First-principles data

compound	space group	system	functional	energy of cleavage [J/m2]
InSbSe3	P3m1	atomically thin sheet, 3-layer-thick film	HSE06+D3	0.26
Nb2Sn3S7Se3	Cm	sheet, 2 layers	rVV10	0.37
CrPO5	P4/n	sheet, 1 layer	optPBE-vdW	0.42
HfPtS4	C2/m	atomically thin sheet, 2-layer-thick film	r2SCAN+D3(BJ)	0.35
NbMo2SSe5	Cm	atomically thin sheet, 2-layer-thick film	r2SCAN+D3(BJ)	0.50
HfZrS2Se2	P21/m	atomically thin sheet, thickness 1 layer	PET-OMat-S+D3(BJ) (machine-learned potential)	0.40
h-boron nitride	P63/mmc	atomically thin sheet, 2-layer-thick film	DFT-LDA	0.16
Mg2BrI3	Pm	atomically thin sheet, 3-layer-thick film	HSE06+D3	0.14
titanium diselenide (TiSe2)	R-3m	atomically thin sheet, 2-layer-thick film	rVV10	0.41
InGaSe3	P21/m	atomically thin sheet, 4-layer-thick film	PET-OMAD-S+D3(BJ) (machine-learned potential)	-0.14
Sn3Se4	R-3m	atomically thin sheet, thickness 1 layer	r2SCAN+rVV10	0.33
Po2Bi2S	R-3m	atomically thin sheet, thickness 1 layer	HSE06+D3	0.29
Re2S3Se	P-1	sheet, 2 layers	r2SCAN+D3(BJ)	0.42
TiMnSe4	C2/m	atomically thin sheet, 2-layer-thick film	r2SCAN+rVV10	0.34
HfZrS2Te2	Cm	atomically thin sheet, 2-layer-thick film	rVV10	0.41
In4Se3S	Pm	sheet, 2 layers	rVV10	0.35
GaAlSe3	Cmc21	sheet, 2 layers	r2SCAN+D3(BJ)	0.31
Ge4SSe3	Cmc21	atomically thin sheet, 2-layer-thick film	r2SCAN+rVV10	0.48
C3N2H4I	C2/m	atomically thin sheet, thickness 1 layer	rVV10	0.32
Zr2Sn3S7Se3	Cm	atomically thin sheet, 2-layer-thick film	MACE-MPA-0+D3(BJ) (machine-learned potential)	0.39
RhPoBr	C2/m	atomically thin sheet, 2-layer-thick film	BEEF-vdW	0.20
HfTa2SnSe8	P2/m	atomically thin sheet, thickness 1 layer	rVV10	0.40
Nb3TeCl7	P-3m1	sheet, 1 layer	r2SCAN+rVV10	0.24
TaSn3SSe7	Pm	atomically thin sheet, 2-layer-thick film	BEEF-vdW	0.19
CuV2F12	P-1	atomically thin sheet, thickness 1 layer	rVV10	0.24
WMo2Se6	Cm	atomically thin sheet, thickness 1 layer	MACE-MPA-0+D3(BJ) (machine-learned potential)	0.49
thallium oxychloride (TlOCl)	Pmmn	atomically thin sheet, thickness 1 layer	HSE06+D3	0.16
TiS2	P63mc	sheet, 5 layers	optPBE-vdW	0.36
CoSeS	P3m1	sheet, 3 layers	rVV10	0.75
Cu2MoBr6	R-3	atomically thin sheet, 2-layer-thick film	r2SCAN+D3(BJ)	0.31
Bi2OS2	C2/m	atomically thin sheet, 2-layer-thick film	r2SCAN+D3(BJ)	0.49
AgGeSeS2	C2/m	atomically thin sheet, thickness 1 layer	rVV10	0.40